Simulation summary

Pt5Cu [P4/mmm]
functional: DFT (r2SCAN)
N(E) within ~0.4 eV of E<sub>F</sub>: 1.282 states/eV per atom

Ti2WNb2C5 [R3m], neutral C vacancy (next to 6 Nb), 40-atom cell
functional: hybrid DFT (HSE06)
N(E) within ~0.4 eV of E<sub>F</sub>: 0.241 states/eV per atom

AgCu<sub>2</sub>Al<sub>2</sub> [P4/mbm], neutral copper vacancy (V<sub>Cu</sub>), 40-atom cell
functional: DFT (PBEsol)
N(E) within ~0.4 eV of E<sub>F</sub>: 0.267 states/eV per atom

ordered Sn<sub>0.25</sub>Si<sub>0.75</sub> [P3m1], neutral tin vacancy (V<sub>Sn</sub>) (site 2 of 3), 36-atom cell
functional: hybrid DFT (HSE06)
N(E) within ~0.4 eV of E<sub>F</sub>: 0.161 states/eV per atom

ordered W<sub>0.5</sub>Mo<sub>0.5</sub>CuAl<sub>4</sub> [P312], indium-on-aluminum substitution (In<sub>Al</sub>) (next to 6 Al, 3 Cu and 3 W), 1 in 24
functional: hybrid DFT (HSE06)
N(E) within ~0.4 eV of E<sub>F</sub>: 0.420 states/eV per atom

Sc<sub>4</sub>CNSe<sub>2</sub> [P2/m], titanium-on-scandium substitution (Ti<sub>Sc</sub>) (next to 2 C and 1 N), 1 in 16
functional: DFT (r2SCAN)
N(E) within ~0.4 eV of E<sub>F</sub>: 0.307 states/eV per atom

A15 V<sub>3</sub>Ir, lead-on-vanadium substitution (Pb<sub>V</sub>), 1 in 24
functional: AM05
N(E) within ~0.4 eV of E<sub>F</sub>: 0.860 states/eV per atom

rock-salt TaC [Fm-3m]
functional: optB86b-vdW
N(E) within ~0.4 eV of E<sub>F</sub>: 0.318 states/eV per atom

Ag<sub>3</sub>Zn<sub>3</sub>Al [P6<sub>3</sub>/m], neutral aluminum antisite on the zinc site (Al<sub>Zn</sub>), 28-atom cell
functional: hybrid DFT (HSE06)
N(E) within ~0.4 eV of E<sub>F</sub>: 0.215 states/eV per atom

IrNi<sub>3</sub>Si<sub>2</sub> [Pmc2<sub>1</sub>], neutral iridium vacancy (V<sub>Ir</sub>), 24-atom cell
functional: vdW-DF3-opt1
N(E) within ~0.4 eV of E<sub>F</sub>: 0.321 states/eV per atom

ordered Ga<sub>0.8</sub>Al<sub>0.2</sub>P<sub>0.2</sub>Sb<sub>0.8</sub> [R3m], silicon-on-gallium substitution (Si<sub>Ga</sub>) (site 3 of 4), 1 in 12
functional: DFT (LDA)
N(E) within ~0.4 eV of E<sub>F</sub>: 0.176 states/eV per atom

Ti<sub>6</sub>Ir<sub>7</sub>Al<sub>16</sub> [Fm-3m]
functional: HSE12
remark: doubtful
N(E) within ~0.4 eV of E<sub>F</sub>: 0.350 states/eV per atom

Ti<sub>3</sub>Ni<sub>4</sub> [R-3], zirconium-on-nickel substitution (Zr<sub>Ni</sub>) (8-fold site), 12.5% Zr
functional: AM05
N(E) within ~0.4 eV of E<sub>F</sub>: 1.093 states/eV per atom

Y<sub>2</sub>Cu<sub>3</sub>Zn<sub>4</sub>Al [P-4m2], lead-on-aluminum substitution (Pb<sub>Al</sub>), 1 in 4
functional: DFT (PBEsol)
N(E) within ~0.4 eV of E<sub>F</sub>: 0.527 states/eV per atom

Ba<sub>5</sub>LaO<sub>6</sub> [C2/m], neutral barium vacancy (V<sub>Ba</sub>) (site 3 of 3), 36-atom cell
functional: v2-sregTM
N(E) within ~0.4 eV of E<sub>F</sub>: 0.118 states/eV per atom

PdAu<sub>2</sub>Cu<sub>4</sub>Sn<sub>5</sub> [P3m1], neutral palladium antisite on the tin site (Pd<sub>Sn</sub>) (site 5 of 5), 36-atom cell
functional: hybrid DFT (HSE06)
N(E) within ~0.4 eV of E<sub>F</sub>: 0.331 states/eV per atom